{"compound": "CuGa", "space_group": "Pnma", "system": "(001) surface", "method": "RPBE", "WF [eV]": 4.0}